| compound | space group | case | functional | remark | result |
|---|---|---|---|---|---|
| SrVCr2O7 | Pmmn | - | r2SCAN | - | magnetization M 0.45 μB per atom |
| HgSn4S2Te3 | I4mm, No. 107 | 1 GPa | PBEsol | - | volume per atom 27.1 Å³/atom |
| β-pyrochlore CsW2O6 | - | +1% (001) biaxial strain | PBEsol | - | volume per atom 15.5 Å³/atom |
| wurtzite InSb | - | ε_[11-20] = +3.6%, uniaxial | revPBE | - | strain energy 6.663 meV/atom; σ_uniaxial (tensile > 0) 1.615 GPa |
| TaMoN2 | P3m1, No. 156 | - | PBE | doubtful: it includes the strain energy of another functional's geometry | E_form -0.67 eV/atom |
| W10RuNi4 | P4_2/mnm, No. 136 | - | PBE | - | volume per atom 14.5 Å³/atom |
| W2V2Se3Te5 | P3m1, No. 156 | in the unit cell of W2Mo2Se3Te5 | LDA | - | magnetization M 0.12 μB per atom |
| MgAlSe2I | P2/m, No. 10 | under +5.4% shear between [001] and [010] | PBE0@PBE | - | calculated lowest direct bandgap 2.960 eV |
| In2GaP3 | Cm, No. 8 | -1% (001) biaxial strain | GLLB-SC | - | direction-averaged hole mass mh (harmonic mean) 0.227 m_e |
| Cr2SbTe | P-6m2, No. 187 | +2.4% (0001) biaxial strain | HSE06 | - | largest on-site spin moment 3.792 μB |
| CdSnTe2 | P4mm, No. 99 | - | r2SCAN+rVV10 | - | volume per atom 32.9 Å³/atom |
| WReS4 | P-6m2 | - | rev-vdW-DF2 | - | magnetization M 0.08 μB per atom |